* Ti7Cr6 in R-3m, #166: DFT-r2SCAN formation energy 0.15 eV per atom
* WPd12 in Im-3, #204, neutral Pd-site vacancy, supercell size: 26 atoms: DFT-r2SCAN density of states within about 0.4 eV of the Fermi level 1.044 states/eV per atom
* Sc3S2 in R-3m, (11-20) surface, 7.1 Å film: DFT-r2SCAN surface energy 1.23 J/m²
* Ni5Al in Cmmm, #65, substitutional Sn impurity at the Al site, site fraction 1/6: DFT-HSE06 density of states within about 0.4 eV of the Fermi level 0.274 states/eV per atom, spin polarisation near the Fermi level -18.31 %, net spin moment of the cell 18.73 μB, largest spin moment on one atom 0.818 μB
* CuInHf2O6 in R3, #146, neutral In-site vacancy, supercell size: 40 atoms: RS-DDH calculated widest gap near the Fermi level 1.867 eV, calculated gap between filled and empty levels 1.165 eV, net spin moment of the cell 3 μB, largest spin moment on one atom 0.747 μB
* RuPS in P2_1/c, #14, substitutional Se impurity at the S site, site fraction 1/12: DFT-r2SCAN calculated widest gap near the Fermi level 0.654 eV, calculated gap between filled and empty levels 0.654 eV
* Pd6Te5S in R32, #155: DFT-r2SCAN density 8.672 g/cm³, mean distance to the nearest neighbour 2.720 Å, lattice constant a 7.104 Å, lattice constant c 17.20 Å, mean distance from Te to its 6 nearest neighbours 2.784 Å, mean distance from S to its 6 nearest neighbours 2.693 Å
* CdGaNO in Pca2_1, #29, (010)-oriented surface, t_film = 13.8 Å: DFT-PBEsol electron affinity 4.38 eV
* Ga19Pb2N9P12 in Cm, middle pair: vdW-DF2 (remark: doubtful: it includes the strain energy of another functional's geometry) interaction energy of the pair (negative for attraction) 0.196 eV
* wurtzite-kesterite Cu2ZnSiS4: r2SCAN+D3(BJ)-ATM calculated widest gap near the Fermi level 2.199 eV, calculated gap between filled and empty levels 2.199 eV; vs observed: Cu2ZnSiS4 (α): band gap 3.0 eV (approximate value)
* RbAgHgTe2 in C2/m, #12: DFT-PBEsol (remark: without LO-TO splitting) highest zone-center phonon 151 cm⁻¹
* Cu4Hg2SnPbSe8 in Imm2, #44: SevenNet-0 (machine-learned potential) transverse speed of sound in a polycrystal 1.268 km/s, elastic Debye temperature 144.1 K